Computed values

r2SCAN+rVV10 run on clean Al(111), Cl atom (bonded to Al of the surface) of reacted Si2Cl6 (split into Cl5Si2 (on Al) and Cl (on Al)), surface coverage 0.91 nm⁻² (remark: other products may be lower) finished: interatomic distance of the Cl-Al bond (adsorbate to substrate) = 2.21 Å, height above the topmost non-hydrogen atom of the adsorbate-free surface = 2.6 Å